Na3InV2O8 (C2/m) was studied in DFT (r2SCAN), where its electron band mass equals 3.70 m_0.

HfNiIrGa (F-43m) was studied in DFT (r2SCAN), where its g(EF) equals 0.16 per eV per atom.

Within r²SCAN shifted to the HSE06 gap, InGeTaO6 (P-31c) is found to have a long-wavelength refractive index of 2.03, an ε∞ of 4.14, a real part of the complex refractive index at 589 nm of 2.08, a long-wavelength birefringence of 0.108, a Δn at 589 nm of 0.116 and an Abbe no. of 35.

La3Ru2Sn2 (Immm) was studied in DFT (r2SCAN), where its CIELAB lightness equals 73, its colour parameter a* equals 2, its CIE 1976 b* coordinate equals -3 and its C* equals 4.